Calculated properties

r2SCAN+rVV10 predicts that TaS$_{2}$(0001)/Ti$_{2}$AlC(0001) has a work of separation W$_{sep}$ of 3.40 J m-2, a shortest interatomic distance across the interface of 2.34 angstrom and a contact potential difference Φ(TaS$_{2}$) − Φ(Ti$_{2}$AlC) of 1.39 eV.
DFT-r2SCAN predicts that Al31SiO48 [R3] has a bulk modulus K of 252 GPa.
r2SCAN+rVV10 gives TaS$_{2}$(0001)/hexagonal GaN(11$\bar{2}$0) (remark: this method failed a lab check: work of separation) a work of separation W$_{sep}$ of 0.422 J m-2.
a learned potential, on a structure that the potential relaxed and DFT didn't predicts that tetragonal HfRu$_{2}$PtIn$_{2}$ [P4/mmm, #123] has an equilibrium volume V$_{0}$ from ML force field relaxation only (no DFT relaxation) of 16.64 A^3/atom, a MLIP formation energy (MLIP-relaxed structure, no DFT relaxation) of -0.514 eV atom⁻¹ and a machine-learned force field energy above the hull of competing phases (MLFF-optimised geometry, not optimised by DFT) of 38 meV atom⁻¹.
r2SCAN+rVV10 predicts that TiAl(101)/CaO(100) (remark: this method failed a lab check: work of separation) has a work of separation W$_{sep}$ of 1.05 J m-2.
DFT-PBEsol gives tetragonal YOs$_{4}$Ge$_{2}$ [P4$_{2}$/mnm, #136] a calculated bandgap of 0.00 eV.
r2SCAN+rVV10 with HSE06 band edges gives Pm-3m MgAu(100) on Pmc21 AlGaN2(010) [wurtzite (10-10)] (remark: this method failed a lab check: a barrier's change between two metals on one substrate) an n-type Schottky barrier height of 1.82 eV and a p-type Schottky barrier height of 2.57 eV.
r2SCAN+rVV10 predicts that Mo(100)/MgO(100), coincidence cell 2 has a shortest interatomic distance across the interface of 2.32 angstrom and an interfacial dipole energy of 2.70 eV.
a dielectric-dependent hybrid+SOC gives the junction between La$_{0.5}$Bi$_{0.5}$GaO$_{3}$ and NaSbO$_{3}$ on La$_{0.5}$Y$_{0.5}$GaO$_{3}$(001) a band offset VBM(La$_{0.5}$Bi$_{0.5}$GaO$_{3}$) − VBM(NaSbO$_{3}$) of 1.47 eV, a calculated band gap E$_{g}$ of La$_{0.5}$Bi$_{0.5}$GaO$_{3}$ of 3.99 eV and a calculated band gap E$_{g}$ of NaSbO$_{3}$ of 3.75 eV.
Measurements on Ag on NaCl find a Schottky barrier for electrons of 4.3 eV (single crystal, internal photoemission threshold). r2SCAN+rVV10 with HSE06 band edges gives the Ag(100)/NaCl(100) interface (remark: this method failed a lab check: a barrier's change between two metals on one substrate) an n-type Schottky barrier height of 2.41 eV and a p-type Schottky barrier height of 4.27 eV.
r2SCAN+rVV10 predicts that GaP(110)/AlNbO$_{4}$(20$\bar{1}$), coincidence cell 2 has a work of separation W$_{sep}$ of 0.329 J m-2, a shortest interatomic distance across the interface of 1.95 angstrom and an interfacial dipole energy of 0.219 eV.
DFT-r2SCAN gives ZrReSi [P4122] a calculated bandgap of 0.00 eV.
r2SCAN+rVV10 predicts that InN(11$\bar{2}$0)/KZnF$_{3}$(110) has a work of separation W$_{sep}$ of 1.17 J m-2, a shortest interatomic distance across the interface of 1.92 angstrom and an interfacial dipole energy of -0.809 eV.
r2SCAN+rVV10 predicts that tetragonal CaCu$_{2}$O$_{4}$ [I4$_{1}$/a, #88] (partner: Au(111)) has an interfacial adhesion work W$_{adh}$ with Au(111) at the r²SCAN+rVV10 level of 1.36 J m-2.
r2SCAN+rVV10 with HSE06 band edges gives LaInO$_{3}$(001) on cubic SrZrO$_{3}$(110) a band offset VBM(LaInO$_{3}$) − VBM(SrZrO$_{3}$) of 0.395 eV and a band offset CBM(LaInO$_{3}$) − CBM(SrZrO$_{3}$) of -0.104 eV.
r2SCAN+rVV10 with HSE06 band edges gives KBr(110) on AgCd$_{2}$GaS$_{4}$(100) a band offset VBM(KBr) − VBM(AgCd$_{2}$GaS$_{4}$) of -1.48 eV and a band offset CBM(KBr) − CBM(AgCd$_{2}$GaS$_{4}$) of 1.81 eV.
r2SCAN+rVV10 predicts that ScB$_{2}$(10$\bar{1}$1)/LaSn$_{3}$(100) has a work of separation W$_{sep}$ of 1.96 J m-2, a shortest interatomic distance across the interface of 2.37 angstrom and a contact potential difference Φ(ScB$_{2}$) − Φ(LaSn$_{3}$) of -0.744 eV.
r2SCAN+rVV10 gives Mo(100)/TaC(100) a work of separation W$_{sep}$ of 5.77 J m-2, a shortest interatomic distance across the interface of 2.08 angstrom and a contact potential difference Φ(Mo) − Φ(TaC) of 0.251 eV.
r2SCAN with HSE06 band edges predicts that a La/AlSb(001) Schottky junction (remark: this method failed a lab check: a barrier's change between two contacts on one III–V crystal; this method failed a lab check: a barrier's change between two nitrides or other such compounds on Si or Ge) has an n-type Schottky barrier height of 0.433 eV and a p-type Schottky barrier height of 1.14 eV.
derived from HSE06 and from an estimate of the branch point (r2SCAN) predicts that orthorhombic Mg$_{7}$Zn$_{8}$In$_{5}$N$_{5}$S$_{15}$ [Pmc2$_{1}$, #26] has a shifted branch-point energy relative to the conduction band minimum of 0.51 eV.
DFT-r2SCAN predicts that a Be/Si(110) Schottky junction has an areal energy density of the interface of 1.62 J m-2.
In the lab, SiO2 (amorphous) shows an ionisation energy of 9.4 eV. DFT-r2SCAN predicts that the (111) β-cristobalite SiO$_{2}$ surface [Fd$\bar{3}$m, #227] has an ionization potential of 7.85 eV.
r2SCAN+rVV10 predicts that monolayer WS2 on Zn(0001) has an ideal work of separation (unrelaxed) of 0.405 J m-2, a vertical separation d$_{z}$ at the interface of 3.24 angstrom, a contact work function of 4.36 eV and a vacuum level shift on adding the 2D layer of 0.107 eV.
r2SCAN+rVV10 predicts that FeCo(110)/SrSnO$_{3}$(001) (remark: this method failed a lab check: work of separation) has a work of separation W$_{sep}$ of 2.32 J m-2.
r2SCAN+rVV10 with HSE06 band edges gives the TaO$_{2}$(100)/GaAs(110) interface (remark: this method failed a lab check: a barrier's change between two metals on one substrate) an n-type Schottky barrier height of 1.03 eV and a p-type Schottky barrier height of 0.274 eV.
r2SCAN+rVV10 predicts that AcH$_{2}$(110)/ZnCl$_{2}$(010) has a shortest interatomic distance across the interface of 2.16 angstrom and an interfacial dipole energy of -2.88 eV.
r2SCAN+rVV10 predicts that ScN(100)/MgSiN$_{2}$(100), coincidence cell 2 has a work of separation W$_{sep}$ of 1.61 J m-2, a shortest interatomic distance across the interface of 1.84 angstrom and an interfacial dipole energy of -0.875 eV.
r2SCAN+rVV10 predicts that Cr$_{2}$O$_{3}$(01$\bar{1}$2)/rhombohedral Ga$_{2}$O$_{3}$(01$\bar{1}$2), coincidence cell 2 has a work of separation W$_{sep}$ of 3.60 J m-2, a shortest interatomic distance across the interface of 1.93 angstrom and an interfacial dipole energy of -0.472 eV.
r2SCAN+rVV10 predicts that Cd2TeF2 [P-3m1] has an E$_{form}$ of -1.61 eV atom⁻¹.
r2SCAN+rVV10 gives Fm-3m SrCl2(110) on Pca21 ZrO2(110), fit 4 a work of separation W$_{sep}$ of 0.985 J m-2, a shortest interatomic distance across the interface of 2.40 angstrom and an interfacial dipole energy of 0.112 eV.
r2SCAN+rVV10 with HSE06 band edges predicts that SrS(100) on SrCaGe(100) has a band offset VBM(SrS) − VBM(SrCaGe) of -2.76 eV and a band offset CBM(SrS) − CBM(SrCaGe) of -0.205 eV.
r2SCAN+rVV10 predicts that TmTl(100)/BaZrO$_{3}$(100) (remark: this method failed a lab check: work of separation) has a work of separation W$_{sep}$ of 2.18 J m-2.